| crystal | case | method | result |
|---|---|---|---|
| third transition state in the aqueous cleavage of the Ge-Ge bond of Ge(OH)2-Ge on an edge of a ten-atom cage cut from germanium and capped with H, as on a (100) face (a cluster model of germanium) by OH⁻ | 3 further explicit waters, etchant at 1 mol/L, associative path; at this point: H transfer | ωB97M-V/SMD//B3LYP-D4 | intrinsic atomic orbital charge on the central Ge 1.34 e; intrinsic atomic orbital charge on the leaving Ge -0.15 e |
| GeH(SiH₃)(OH)-SiH₃ + H2O + H₃PO₄ (aq), TS3 of Ge-Si hydrolysis, SiGe cluster model | 3 further explicit waters, etchant at 1 mol/L, direct path with no adduct; at this point: 2 H transfers | ωB97M-V/SMD//B3LYP-D4 | intrinsic atomic orbital charge on the central Ge 0.98 e; intrinsic atomic orbital charge on the leaving Si -0.27 e |
| second intermediate in the aqueous oxidation of the Ge-Si bond of Ge(OH)3-SiH3 (a cluster model of SiGe) by H2O2 with HF | 3 further explicit waters, etchant at 1 mol/L, its parts already together, multistep oxidation; at this point: with the bond broken and nothing in its place | ωB97M-V/SMD//B3LYP-D4 | intrinsic atomic orbital charge on the central Ge 0.80 e; intrinsic atomic orbital charge on the leaving Si 1.07 e |
| second intermediate in the aqueous oxidation of the Ge-Si bond of Ge(OH)F2-SiH3 (a cluster model of SiGe) by HO2⁻ | 3 further explicit waters, etchant at 1 mol/L, multistep oxidation; at this point: with the bond broken and nothing in its place | ωB97M-V/SMD//B3LYP-D4 | intrinsic atomic orbital charge on the central Ge 0.92 e; intrinsic atomic orbital charge on the leaving Si 1.01 e |